anatase (titanium(IV) oxide), point defect H_i, charge +1, Cs symmetry, local vibrational mode: the 2nd highest of 2, a bend or wag of H across its bond to O by r2SCAN meta-GGA (remark: may lie within the host's longitudinal optical band) → harmonic isotopic shift on replacing ¹⁶O with ¹⁸O at a site 0.98 Å from the defect's H -2.6 1/cm